DFT results

At the r2SCAN+rVV10 level, a P atom (bonded to 4 Mo of the surface) of reacted PCl3 (split into P (on Mo) and 3 × Cl (on Mo)) on clean Mo(110) surface (surface concentration Γ = 0.89 nm⁻²) (remark: other products may be lower) shows a distance from P to the nearest surface Mo atom of 2.37 Å, a maximum bond length r_max(P–Mo_surf) of 2.68 Å and a z coordinate relative to the highest non-hydrogen atom of the slab without adsorbate of 1.8 Å.
At the DFT (r2SCAN) level, an O atom (bonded to 1 In and 4 Zn; 3.29 Å from the defect) at an O vacancy holding one H (charge +1; as H on metal; the missing O was bonded to 1 In and 3 Zn; nearest metals Zn at 1.9 Å, In at 2.1 Å, Zn at 2.3 Å, Zn at 2.8 Å and Zn at 3.2 Å) in amorphous In-Zn-O with In:Zn = 1:3 (remark: such values missed their lab check; a learned potential made the glass) shows a C_Q (e²qQ/h) of ¹⁷O of 1.92 MHz and a η (EFG) of 0.24.
At the ωB97M-V//ωB97X-D3(BJ) level, the gas-phase dissociation ZnMe(CH2tBu)⁺ → Zn(CH2tBu)⁺ + CH3 (remark: not checked against measurements) shows a dissociation energy at 0 K of 1.56 eV.
According to PBE0-D3(BJ)//ωB97X-D3(BJ), the reactant complex of the gas-phase reaction Si(CH3)3(NHSi(CH3)3) + SiH3OH → Si(CH3)3(OSiH3) + Si(CH3)3(NH2) (singlet; second reactant: a molecular model of a lone silanol, in its smallest model; surface modeled: silica) (remark: not checked against measurements) has a H − H(separated reactants) at 298 K of -33.5 kJ/mol.
At the r2SCAN with HSE06 band edges level, Cu_Sc in cubic scandium sesquioxide [#206] (site 8a, first coordination shell 6 × O, average site–O distance 2.12 Å) (remark: this method missed its lab check on levels) shows a zero-phonon line for electron capture in charge state 0 of 3.42 eV, a dFC (electron capture, initial charge state 0) of 0.96 eV, a mean phonon energy ħω for electron capture at q = 0 of 62 meV, a lower bound on the electron–phonon coupling strength (Huang–Rhys S) for electron capture at defect charge 0 of 15.4, a classical CC-diagram barrier to nonradiative electron trapping by a defect of charge 0 of 1.57 eV and an emission FWHM at 300 K for electron capture in charge state 0 of 0.63 eV.
According to r2SCAN+rVV10, the reaction Si-O + HF → Si-F + H-O of one molecule with one Si-O bond in borosilicate glass (BSG) with 4 B atoms per 15 Si atoms (Si30B8O72 cell) (single reaction site chosen for low E_product, 1.63 Å bond, first shell of attacked Si: 4 O, of leaving O: 1 B and 1 Si, θ(Si–O–B) = 137°) (remark: barely checked against measurements; the glass is a bond-switching model; probably about 0.2 eV too low, to judge by coupled cluster on molecules) has a relative TS energy ΔETS (w.r.t. the gas-phase reactant and guest-free glass) of 0.55 eV and an ETS − E(lowest state of the molecule beside the bond) of 0.86 eV.
According to scalar-relativistic ωB97M-V, an isolated pair of neutral Si and Hg atoms (lowest electronic state found, classical scattering by the repulsive part of the potential, by centre-of-mass energy) (remark: not checked against measurements) has a diffusion cross section at 100 eV of 4.11 Å², a diffusion cross section at 300 eV of 2.57 Å², a diffusion cross section at 1000 eV of 1.35 Å² and a diffusion cross section at 3000 eV of 0.679 Å².
At the HSE06 on r2SCAN geometries level, a Ga atom (bonded to 5 O at 1.86 to 2.12 Å) in amorphous InGaZnO4 (defect-free, quenched sample 8) (remark: such values missed their lab check; a learned potential made the glass) shows a ⁷¹Ga quadrupole coupling constant (C_Q) of -19.8 MHz.